First-principles data

Compound & Symmetry & Case & Method & Remark & net magnetization [μB/atom] & experiment \\
\hline
Fe3Ge & Fm-3m & (110) surface, 8.0 Å film & DFT (LDA) & - & 1.54 & - \\
Ni5Cu & P4/mmm & (110) surface, 3.5 Å film & DFT (r2SCAN) & - & 0.61 & - \\
orthorhombic KRbCo$_4$Se$_4$ & Cmmm & - & DFT-PBEsol & - & 0.34 & - \\
Ni3Fe & P63/mmc & - & r²SCAN+rVV10 & - & 1.31 & Fe0.25Ni0.75 (Pm-3m): saturation moment per atom = 1.22 μB (single crystal, 300 K, atomically ordered, volume magnetization) \\
MnAuO3 & P21/m & (100) surface, 4.4 Å film & hybrid DFT (HSE06) & not the ground state & 0.80 & - \\
hexagonal CrIr$_2$ & P$\bar{6}$2m & (10$\bar{1}$0) facet, thickness t = 6.2 Å & PBEsol+SOC & - & 0.42 & - \\
tetragonal Ta$_5$Fe & P4/mmm & (1 1 0) facet, thickness t = 4.5 Å & DFT-PBEsol & - & 0.00 & - \\
rhombohedral Ba$_4$ZrTaRu$_2$O$_{12}$ & R$\bar{3}$m & - & DFT (r2SCAN) & - & 0.15 & - \\
W2C & - & (11-20) film, about 10 Å thick, with V for the outermost W & DFT (r2SCAN) & - & 0.26 & - \\
CoNiCu4 & R-3m & (11-20) surface, 5.7 Å film & DFT-PBEsol & - & 0.29 & - \\
tetragonal Pt$_4$Ni$_3$Ga & I4/mmm & (1 0 0) facet, thickness t = 5.8 Å & DFT (r2SCAN) & - & 0.47 & - \\
CeSb & Fm-3m & (001) surface, 15.7 Å film & DFT (r2SCAN) & doubtful & 0.50 & - \\
trigonal Mn$_2$Ga$_2$Si & P$\bar{3}$m1 & (10$\bar{1}$0) facet, thickness t = 10.4 Å & rMS-RPBEl & - & 1.03 & - \\
tetragonal FePtCu$_2$ & I$\bar{4}$m2 & (1 0 0) facet, thickness t = 3.7 Å & DFT (r2SCAN) & - & 0.95 & - \\
FeCoZn & - & (110)-oriented film, thickness t ≈ 10 Å & hybrid DFT (HSE06) & - & 1.51 & - \\
trigonal Co$_2$NiGa$_3$ & P$\bar{3}$m1 & - & DFT (r2SCAN) & - & 0.31 & - \\
cubic VMnCoSi & F$\bar{4}$3m & - & vdW-DF & - & 0.24 & - \\
FeGa2Al6 & P-62m & - & WC & - & 0.04 & - \\
monoclinic FeIr$_2$ & C2/m & (1 0 0) facet, thickness t = 18.6 Å & hybrid DFT (HSE06) & not the ground state & 1.31 & - \\
rhombohedral CoPd$_3$Ni$_3$ & R3m & (11$\bar{2}$0) facet, thickness t = 5.2 Å & DFT-PBEsol & - & 0.73 & - \\
monoclinic FeNi$_4$Al & C2/m & - & hybrid DFT (HSE06) & - & 0.94 & - \\
orthorhombic MnCoO$_4$ & Imma & (1 1 0) facet, thickness t = 8.0 Å & DFT-PBEsol & - & 0.33 & - \\
hexagonal CeAgGe & P6$_3$mc & - & PBEsol+SOC & - & 0.31 & - \\
AuBe5-type UPt$_5$ & - & - & rVV10 & - & 0.12 & - \\